| formula | space group | case | method | remark | result |
|---|---|---|---|---|---|
| a-SiO2 with 4.1 surface OH sites per nm² | - | band of the rock of CH2 bonded to C and N (mixed with the rock of CH3 bonded to C; the lower in wavenumber of 2 such; 2 modes per cell) at the reacting site before the step O-H* + (O)2Hf(NEtMe)2* → (O)3Hf(NEtMe)* + HNEtMe (earlier: Hf(NEtMe)4 binds at O-H and loses NEtMe as HNEtMe, then the grafted group loses NEtMe as HNEtMe to another O-H), 1.5 nm² per periodic cell | PBEsol | not checked against measurements; one small patch, and a learned potential made the glass; rough, from few k-points | total in-plane IR intensity per cell (both components added) 8.6 km/mol |
| CH4 on the clean diamond(100)-(2×1) surface with symmetric dimers | - | non-dissociative adsorption, θ = 0.99 nm⁻² | RPBE-D3//r²SCAN+rVV10 | the same calculation in r2SCAN+rVV10 missed its lab check | adsorption energy E_ads (negative = exothermic) -0.11 eV |
| amorphous In-Ga oxide (In:Ga = 3:1) | - | Ga atom (bonded to 4 O; 3.68 Å from the defect) at interstitial H (charge -1; as a hydroxyl; nearest metals Ga at 2.7 Å, Ga at 2.7 Å, In at 2.8 Å, In at 2.8 Å and Ga at 3.2 Å) | LAK on r²SCAN geometries | such values missed their lab check; a learned potential made the glass; metals trap two of the electrons, and in HSE06 such forms are almost never as stable as charge +1; includes a lasting rearrangement of the glass | ⁷¹Ga quadrupole coupling constant (C_Q) 23.9 MHz |
| gas-phase protolysis NbH3Cp2 + HCl → NbH3CpCl + CpH | - | - | ωB97X-D3(BJ) | - | length of the first reactant's niobium–carbon bond undergoing reaction 2.37 angstrom; Mayer bond order of the reacting Nb-C bond in the first reactant 2.02; Hirshfeld charge of Nb in the first reactant 0.41 e; second reactant's reacting H–Cl bond length 1.28 angstrom; Mayer bond order (MBO) of the reactive H–Cl bond in the second reactant 0.99 |
| tetragonal SrTiO3 | - | substitutional Os impurity at the Ti site, total magnetic moment 2 μB for q = +2 and 3 μB for q = +1 | r2SCAN | depends on the cell's size; may include a distortion of the host itself; such energies were too low in their lab check | vertical emission energy for radiative electron capture at charge state +2 0.67 eV; vertical excitation energy from the defect level to the CBM, initial charge state +1 2.17 eV; Eem for hole capture at q = +1 (vertical, if radiative) 0.13 eV; E_abs for hole photoemission to the valence band from q = +2 (vertical) 1.63 eV |
| ZrSiO4 | I41/amd | La on Zr's site next to a vacancy of O, charge -1, atom: O with 1 Si at 1.61 Å, 1 Zr at 2.17 Å and 1 La at 2.36 Å, 2.4 Å from the defect | HSE06 ΔSCF on r²SCAN geometries | such values missed their lab check | O 1s core-level shift relative to the perfect crystal -0.67 eV |
| amorphous multicomponent oxide with In, Ga and Zn cations in a mole ratio of 1:2:1 | - | Ga atom (bonded to 4 O at 1.80 to 1.92 Å) (the lower in coupling of 2 such), melt-quench model no. 5, without defects | LAK on r²SCAN geometries | such values missed their lab check; a learned potential made the glass | ⁷¹Ga quadrupole coupling constant (C_Q) -12.9 MHz |
| amorphous In-Ga-Zn oxide (In:Ga:Zn = 4:1:1) | - | metal with a share of the trapped electrons at an O vacancy holding one H (charge -1; with two electrons trapped on metals) | LAK ΔSCF on r²SCAN geometries | not checked against measurements; a learned potential made the glass; without the cell's charged background, about 0.2 eV higher per unit of positive charge; most sites may ionize in a larger cell; some sites aren't minima in HSE06; some sites include a lasting rearrangement of the glass; most sites are probably less stable than at charge +1 | mean Ga 2p core-level binding-energy shift over 9 Ga sites (relative to the Ga mean in the defect-free film) -0.43 eV; minimum Ga 2p core-level shift (CLS) across 9 Ga sites, referenced to the mean Ga binding energy in the defect-free film -0.69 eV; Ga 2p core-level binding energy shift relative to the Ga average in the defect-free film (maximum over 9 sites where the atom is Ga) -0.08 eV; mean In 3d core-level binding-energy shift over 33 In sites (relative to the In mean in the defect-free film) -0.28 eV; minimum In 3d core-level shift (CLS) across 33 In sites, referenced to the mean In binding energy in the defect-free film -0.82 eV; In 3d core-level binding energy shift relative to the In average in the defect-free film (maximum over 33 sites where the atom is In) 0.27 eV |
| pristine monoclinic HfO2(001) | - | surface Hf atom (bonded to 6 O, and to Cl of the adsorbate; 1.1 Å below the adsorbate-free surface's top heavy atom) beside intact adsorbed ZrCl4, coverage 0.95 × 10¹⁴ cm⁻² | r²SCAN ΔSCF on r²SCAN+rVV10 geometries | its lab check passed, but had no case like this; the surface is metastable, as it has a lower form; partly dissociated, with a bond stretched by over 18%; its calibration, in a metal, may not carry over; a bond of the surface opens; less sure for a transition metal in a compound | Hf 4f7/2 core ionization energy (relative to the vacuum level of the surface with no adsorbate, calibrated using one experimental peak) 22.28 eV |
| 4H-SiC | - | pair made of a substitutional O impurity at the C site and a substitutional S impurity at the C site, 4H polytype, charge 0, on the C site with 4 Si at 1.89 Å and the C site with 4 Si at 1.88 to 1.90 Å, atom: O with 2 Si at 1.62 to 1.67 Å, part of the defect | r²SCAN ΔSCF | such values missed their lab check | O 1s XPS chemical shift vs. O on the C site (q = +2) -3.44 eV; initial-state component of the O 1s XPS chemical shift, referenced to oxygen substituting for carbon in the +2 charge state -3.95 eV; final-state component of the O 1s CLS (vs. O_C with q = +2) 0.51 eV |
| slab model of the antipolar orthorhombic Pbca ZrO2 (100) surface (free-standing, 6 cation layers) | - | H2O adsorbed on both surfaces at 3 per 27 Å² each, indexed to lattice parameters 10.1, 5.3 and 5.1 Å | PBEsol on r²SCAN+rVV10 geometries | the same calculation in r2SCAN+rVV10 missed its lab check; the bare film is only metastable | adsorption energy per H2O relative to the bare film (negative if favorable) -1.263 eV |
| zinc-blende GaP | F-43m | Te on P's site next to a vacancy of P, charge +1, spin 1/2, about C1 symmetry, nucleus: P with 4 Ga at 2.35 to 2.43 Å, 5.78 Å from the atom with the most spin | PBEsol on HSE06 geometries | this charge is never the stable one; the isotropic part lacks core polarization; in a test radical the isotropic part was over 25% off the all-electron value | ³¹P isotropic hyperfine interaction a_iso 125 MHz; axial hyperfine parameter b of phosphorus-31 (with A∥ = a + 2b) 7.68 MHz |